DFT results

As measured, unstrained SiC (alpha, wurtzite, P63mc) has a hole mass of 1 m_e (300 K). At the DFT-r2SCAN level, 8H-silicon carbide in P6$_{3}$mc (biaxially strained by -2.4% in the (11-20) plane) shows a hole eff. mass (directional harmonic avg.) of 0.569 m_e, an E(ε) − E(0) of 22.15 meV/atom and a ⟨σ$_{∥}$⟩ (tension positive) of -14.62 GPa.

According to DFT (LDA), Sr3CaS4 in P4/mmm has a hole eff. mass (directional harmonic avg.) of 0.469 m_e.